First-principles data

ion-pair production in the gas phase (e + C2F3I → CFI⁺ + CF2⁻ + e), parent molecule: trifluoroiodoethylene
functional: B2GP-PLYP-D3(BJ)//ωB97X-D3(BJ)
remark: not checked against measurements
thermochemical threshold at 0 K: 12.78 eV

electron-induced heterolytic dissociation Pt(CO)3 → Pt(CO)2⁻ + CO⁺ in the gas phase
functional: r2SCAN-D4//ωB97X-D3(BJ)
remark: not checked against measurements
thermochemical threshold at 0 K: 13.87 eV

gas-phase dissociative electron attachment e⁻ + ZrMe3 → ZrMe2⁻ + CH3
functional: ωB97M-V//ωB97X-D3(BJ)
remark: not checked against measurements
thermochemical threshold at 0 K: 2.50 eV

gas-phase dissociative ionization e⁻ + GeH3(NEt2) → GeH2(NEt2)⁺ + H + 2 e⁻
functional: ωB97M-V//ωB97X-D3(BJ)
remark: not checked against measurements
thermochemical threshold at 0 K: 9.62 eV

gas-phase DEA reaction MnI(CO) + e⁻ → Mn(CO)⁻ + I
functional: PBE0-D3(BJ)//ωB97X-D3(BJ)
remark: not checked against measurements
thermochemical threshold at 0 K: 2.71 eV

dissociative electron capture by gaseous CF2 to give CF + F⁻
functional: B2GP-PLYP-D3(BJ)//ωB97X-D3(BJ)
remark: not checked against measurements
thermochemical threshold at 0 K: 1.84 eV

the gas-phase dissociative electron attachment e⁻ + VO(NH2)3 → V(NH2)3⁻ + O
functional: ωB97M-V//ωB97X-D3(BJ)
remark: not checked against measurements; unsure, as CCSD(T) disagrees
thermochemical threshold at 0 K: 5.39 eV

formation of the GaCl⁺/H⁻ ion pair in electron collisions with free GaHCl molecules
functional: B2GP-PLYP-D3(BJ)//ωB97X-D3(BJ)
remark: not checked against measurements
thermochemical threshold at 0 K: 10.24 eV

gas-phase DEA reaction GeH3(NCO) + e⁻ → GeH2(NCO)⁻ + H
functional: r2SCAN-D4//ωB97X-D3(BJ)
remark: not checked against measurements
thermochemical threshold at 0 K: 1.09 eV

gas-phase dissociative electron attachment e⁻ + InMe(NMe2)2 → In(NMe2)2 + CH3⁻
functional: PBE0-D3(BJ)//ωB97X-D3(BJ)
remark: not checked against measurements
thermochemical threshold at 0 K: 2.60 eV

the gas-phase dissociative electron attachment e⁻ + OsBr2 → OsBr⁻ + Br
functional: PBE0-D3(BJ)//ωB97X-D3(BJ)
remark: not checked against measurements; includes a large, rough spin-orbit shift
thermochemical threshold at 0 K: 1.78 eV

gas-phase ion-pair formation e⁻ + nPrOH → CH3CH2CHOH⁺ + H⁻ + e⁻, parent molecule: 1-propanol
functional: CCSD(T)//ωB97X-D3(BJ)
remark: not checked against measurements
thermochemical threshold at 0 K: 9.85 eV

gas-phase ion-pair formation e⁻ + Fe(CO)3(SMe2) → Fe(CO)2(SMe2)⁻ + CO⁺ + e⁻
functional: B2GP-PLYP-D3(BJ)//ωB97X-D3(BJ)
remark: not checked against measurements; a ground state's spin is unsure; spin-contaminated
thermochemical threshold at 0 K: 15.34 eV

the gas-phase dissociative electron attachment e⁻ + MoO2I → MoO2 + I⁻
functional: PBE0-D3(BJ)//ωB97X-D3(BJ)
remark: not checked against measurements
thermochemical threshold at 0 K: 0.23 eV

the gas-phase dissociative electron attachment e⁻ + CrMe2 → CrMe⁻ + CH3
functional: r2SCAN-D4//ωB97X-D3(BJ)
remark: not checked against measurements
thermochemical threshold at 0 K: 1.56 eV

gas-phase reaction e + Ga(SiH3)2 → SiH3⁺ + Ga(SiH3) + 2e
functional: ωB97M-V//ωB97X-D3(BJ)
remark: not checked against measurements
thermochemical threshold at 0 K: 9.41 eV

gas-phase DEA reaction InH3(CO) + e⁻ → InH2(CO)⁻ + H
functional: r2SCAN-D4//ωB97X-D3(BJ)
remark: not checked against measurements
thermochemical threshold at 0 K: 1.41 eV

the gas-phase dissociative electron attachment e⁻ + GaF(OH)2 → Ga(OH)2⁻ + F
functional: CCSD(T)//ωB97X-D3(BJ)
remark: not checked against measurements
thermochemical threshold at 0 K: 3.35 eV

dissociative electron capture by gaseous InF2Br to give InFBr + F⁻
functional: B2GP-PLYP-D3(BJ)//ωB97X-D3(BJ)
remark: not checked against measurements
thermochemical threshold at 0 K: 1.00 eV

gas-phase ion-pair formation e⁻ + WO2H(OiPr) → WO2(OiPr)⁺ + H⁻ + e⁻
functional: ωB97M-V//ωB97X-D3(BJ)
remark: not checked against measurements
thermochemical threshold at 0 K: 11.33 eV

Cl⁺ fragment ion production via e⁻ + SnCl2 → SnCl + Cl⁺ + 2e⁻ in the gas phase
functional: ωB97M-V//ωB97X-D3(BJ)
remark: not checked against measurements
thermochemical threshold at 0 K: 16.90 eV

formation of the AlF⁺/Cl⁻ ion pair in electron collisions with free AlFCl molecules
functional: r2SCAN-D4//ωB97X-D3(BJ)
remark: not checked against measurements
thermochemical threshold at 0 K: 9.06 eV

MoO⁺ + NH2 + 2e⁻ channel in electron ionization of gas-phase MoO(NH2)
functional: r2SCAN-D4//ωB97X-D3(BJ)
remark: not checked against measurements; a ground state's spin is unsure
thermochemical threshold at 0 K: 11.56 eV

gas-phase dissociative ionization e⁻ + InH2Et → InH2 + C2H5⁺ + 2 e⁻
functional: B2GP-PLYP-D3(BJ)//ωB97X-D3(BJ)
remark: not checked against measurements
thermochemical threshold at 0 K: 10.57 eV